Computed values

compound & system & functional & remark & avg. cation Bader charge, cation layer no. 7 from positive polar face [e] & avg. cation Bader charge, cation layer no. 8 from positive polar face [e] \\
\hline
freestanding ZrO₂ membrane with (101) faces and 8 cation layers, derived from the polar oIII polymorph (Pca2_1) & c as the polar axis, uptake of 4 H₂O per surface plus transfer of 1 H⁺ from the positive to the negative surface, cell area 37 Å² & r2SCAN+rVV10 & not checked against measurements & 2.68 & 2.68 \\
freestanding HfO₂ membrane with (101) faces and 8 cation layers, derived from the polar oIII polymorph (Pca2_1) & polarized along c, with F⁻ adsorbates on the positive surface and fluorine substituted for oxygen on the negative, each at a coverage of 1 per 36 Å² & r2SCAN+rVV10 & not checked against measurements & 2.66 & 2.62 \\